Si self-diffusion along the Σ11 (113)[1-10] symmetric tilt grain boundary in diamond-cubic Si, charge 0 | HSE06 (remark: not checked against measurements) | E$_{m}$ of the Si self-interstitial along [1$\bar{1}$0]: 0.40 eV | E$_{m}$ of the Si self-interstitial along [33$\bar{2}$]: 0.44 eV